First-principles data

r2SCAN predicts that TaAsO<sub>4</sub> [P-1] has a bulk modulus of 58 GPa.

r2SCAN gives Sc5Sn3S [P63/mcm] a nearest neighbours (Sc–S) of 2.59 Å and a nearest neighbours (Sc–Sn) of 2.97 Å.

r2SCAN+rVV10 shifted to the HSE06 gap gives Na3Tl3HgBr8 [R-3m] an onset of direct absorption at 1 per μm of 3.39 eV, a calculated onset above band gap of 0.70 eV, an onset of direct absorption at 10 per μm of 4.59 eV, a direct absorption at 589 nm of 0.00 per μm and an efficiency of an ideal solar cell 0.5 μm thick by direct absorption of 2.3 %.

r2SCAN gives Hf2Ni2Cu3 [C2/m] a field gradient Vzz (Hf) of -7.30 ×10²¹ V/m², a field gradient's asymmetry (Hf) of 0.37, a quadrupole coupling size (Hf) of 595 MHz, a highest NQR line (Hf) of 126 MHz, a field gradient Vzz (Ni) of 4.13 ×10²¹ V/m² and a field gradient's asymmetry (Ni) of 0.23.